DFT results

Calculations on N on C's site in 4H-SiC (space group P63mc) (4H polytype, hexagonal (h) C site, charge +1, no free-carrier scattering, 1e20 defects/cm³, averaged over directions) with r²SCAN + T-matrix and Boltzmann transport (remark: this method missed its lab check on dopants that give free carriers; the defect's scattering is probably a little low) yield a κ_lat(200 K) of 883 W/(m·K), a κ_lat(400 K) of 262 W/(m·K) and a κ_lat(600 K) of 152 W/(m·K).